First-principles data

Crystal & Symmetry & System & Theory & Minimum Zr–Sb interatomic distance in charge state +1 [Å] & off-centre displacement of the Zr atom at charge +1 [Å] \\
\hline
zincblende InSb & F$\bar{4}$3m, #216 & Zr substituting for In (Zr$_{\mathrm{In}}$) & DD-RSH-CAM & 2.81 & 0.14 \\